First-principles data

Within a learned potential, on a structure that the potential relaxed and DFT didn't, the lithium lutetium iron oxide Li$_2$Lu$_2$FeO$_5$ [C2/m] is found to have a volume by a learned potential, on a structure that it relaxed and DFT didn't of 10.93 Å³ per atom, a formation energy by a learned potential, on a structure that it relaxed and DFT didn't of -2.885 eV per atom and an energy above rivals by a learned potential, on a structure that it relaxed and DFT didn't of 82 meV per atom.